Within HSE06 on r2SCAN geometries, an O atom (neighbours Zn at 1.98 Å (which has 4 O), Zn at 2.02 Å (4 O), In at 2.17 Å (5 O), In at 2.18 Å (6 O); 2.42 Å from the defect) at interstitial H (charge 0; as H on metal; nearest metals Zn at 1.8 Å, Zn at 1.8 Å, Zn at 3.4 Å, Zn at 3.4 Å and Ga at 3.5 Å) in amorphous InGaZnO4 of low density (5.53 g/cm³) (remark: a learned potential made the glass; this form is never the stable one in HSE06) is found to have an integrated s spin density within the atom's PAW sphere of 0.005 electrons and a p-orbital spin population in the atom's PAW sphere of 0.071 electrons.